First-principles data

r²SCAN run on Al4CuIr3 [P2/m, monoclinic] finished: mean first-shell distance at the Ir site = 2.700 angstrom